Computed values

With DFT-r2SCAN, we obtain for Al impurity in HfC (Fm-3m) (rich limits set by the pure elements or spontaneous vacancies, ignoring other compounds) (remark: this method missed its lab check; this route is in doubt) an equilibrium activation energy Q for diffusion via Hf vacancies in the Hf-rich limit, measured from its lowest-energy site of 12.02 eV and a C-rich equilibrium activation enthalpy of diffusion via V_Hf, with its most stable site as the zero of energy of 10.58 eV.